NiEu2BaO5 in Immm, La replacing Ba (LaBa), 1-in-4 replacement by r2SCAN meta-GGA (remark: doubtful) => net spin moment of the cell 57 μB
HfAs in Cmcm, (001) surface, 4.4 Å film by r2SCAN meta-GGA => mean distance to the nearest neighbour 2.755 Å, distance between the film's outermost nuclei 2.527 Å, shortest distance between two atoms 2.755 Å
Ge3SiC in Cm by AM05 => density of states within about 0.4 eV of the Fermi level 0.077 states/eV per atom
zinc-blende CdS in F-43m, Cr substituting for Cd, 1 in 16 by r2SCAN meta-GGA (remark: doubtful: the run may have ended in a false, metastable or unconverged electronic or spin state) => calculated widest gap near the Fermi level 0.845 eV, calculated gap between filled and empty levels 0.000 eV [lab value: undoped CdS (sphalerite, F-43m): band gap = 2.42 eV (298 K)]
Cu2V in P6/mmm, (10-10) face, 7.2 Å slab by optB86b-vdW => density of states within about 0.2 eV of the Fermi level 1.006 states/eV per atom
InSb3Se6 in P21/m, (010) face, 4.1 Å slab by HSE06 hybrid DFT => calculated smallest direct gap 2.061 eV
NbCoGe2 in P4/nmm by HSE03 => density of states within about 0.2 eV of the Fermi level 0.351 states/eV per atom
Ag2Pd5La in I4/mmm by MACE-MPA-0 (machine-learned potential) => energy of formation -0.41 eV per atom
KFrI2 in R-3m by HSE06 hybrid DFT => calculated band gap 4.56 eV
Bi2Ti3HfP2 in P3m1 by MACE-MPA-0 (machine-learned potential) => bulk modulus 111 GPa
Pb2HgMgP4 in I-4 by HSE06 hybrid DFT => hole mass (harmonic mean over directions) 0.076 m_e
Au2CuSn4 in C2/m, neutral Sn interstitial, 28-atom cell by DFT (PBEsol) => density of states within about 0.4 eV of the Fermi level 0.380 states/eV per atom
MoRu3Al2 in P4/mmm by vdW-DF3-opt2 => density of states within about 0.2 eV of the Fermi level 0.648 states/eV per atom
Ga2In4P3Sb3 in P1 by DFT-LDA => density of states within about 0.4 eV of the Fermi level 0.082 states/eV per atom
Al2LaBaO6 in P4/mmm by DFT (PBEsol) => volume 11.3 Å³ per atom
CuLiNaF6 in P312 by r2SCAN meta-GGA => volume 11.7 Å³ per atom
Ir8Co in I4/mmm by HSE06 hybrid DFT (remark: doubtful: it includes the strain energy of another functional's geometry) => energy of formation 0.12 eV per atom
InMg2SbN4 in Pmn21, Bi replacing Mg (BiMg), 1-in-8 replacement by HSE06 hybrid DFT => calculated widest gap near the Fermi level 1.151 eV, calculated gap between filled and empty levels 0.000 eV
NbTaCAs in P-3m1, Si replacing As (SiAs), 1-in-8 replacement by r2SCAN meta-GGA => substitution energy 0.59 eV
Pd3Ti5 in P4/mmm by DFT (PBEsol) => energy of formation -0.47 eV per atom
InTi2N in P63/mmc, Pt replacing Ti (PtTi), 1-in-16 replacement by DFT-LDA (remark: doubtful: it includes the strain energy of another functional's geometry) => substitution energy 2.86 eV
AlGa2Pd4Ca in R-3m by r²SCAN+D3(BJ) => density of states within about 0.2 eV of the Fermi level 0.374 states/eV per atom
Ga2Au3AgTi2 in P4mm by DFT (PBEsol) => density of states within about 0.4 eV of the Fermi level 0.685 states/eV per atom, spin polarisation near the Fermi level 0.69 %, largest spin moment on one atom 0.624 μB, energy of mixing from TiAu2Ga and TiAg2Ga in the P4/mmm structure -7.999 meV/atom
BiGa4In in P6/mmm, (11-20) face, 11.8 Å slab by DFT (PBEsol) => surface energy 0.51 J/m²
Al4GaBa2Si3 in P-4m2, neutral Ba antisite on the Ga site (BaGa), 40-atom simulation cell by r2SCAN meta-GGA => density of states within about 0.4 eV of the Fermi level 0.411 states/eV per atom
Cu6Pt in R-3, (11-20) face, 10.2 Å slab by r2SCAN meta-GGA => surface energy 1.77 J/m²
Ca2Ir2In in P4/mbm by HSE06 hybrid DFT => calculated band gap 0.00 eV
Al2CoRu in Cmmm by BLYP => volume 13.2 Å³ per atom
BiSn5Se6 in C2/m, (010) face, 12.4 Å slab by HSE12 => work function 3.60 eV
Pd3Tl2Se4 in Fmmm by vdW-DF2 (remark: doubtful: it includes the strain energy of another functional's geometry) => energy of formation -0.30 eV per atom
Ni5Fe3Mn2 in P2/m by vdW-DF => spin polarisation near the Fermi level 13.30 %, largest spin moment on one atom 2.481 μB
TiHf5C2N4 in P-3m1 by r2SCAN meta-GGA => density of states within about 0.4 eV of the Fermi level 0.251 states/eV per atom